Simulation summary

Q: What does ωB97M-V/SMD//B3LYP-D4 give for the first transition state in the aqueous cleavage of the Sn-N bond of Sn(OH)3-NHSn(OH)3 (a cluster model of the oxidised surface of a nitride of Sn) by HCl (3 further explicit waters, etchant at 1 mol/L, its parts already together, a path on which the metal first binds the new group; at this point: Sn-Cl forms)?
A: The Wiberg bond order between the central Sn and the leaving N is 0.54, the intrinsic atomic orbital (IAO) charge on the Sn center is 1.92 e, the partial charge on the leaving nitrogen from intrinsic atomic orbital analysis is -0.96 e and the Wiberg bond order (WBO) of the forming tin–chlorine bond is 0.12.

Q: What does ωB97M-V/SMD//B3LYP-D4 give for the second transition state in the aqueous cleavage of the Sn-N bond of Sn(OH)3-NHSn(OH)3 (a cluster model of the oxidised surface of a nitride of Sn) by HF2⁻ (3 further explicit waters, etchant at 1 mol/L, a path on which the metal first binds the new group; at this point: Sn-F forms and H transfer)?
A: The Wiberg bond order between the central Sn and the leaving N is 0.45, the intrinsic atomic orbital (IAO) charge on the Sn center is 1.97 e, the partial charge on the leaving nitrogen from intrinsic atomic orbital analysis is -0.96 e and the Wiberg bond order (WBO) of the forming tin–fluorine bond is 0.05.